Within PBEsol, CoGdC2 in Cc, monoclinic is found to have an average nearest-neighbor distance at the 14-coordinate Gd site of 2.775 angstrom.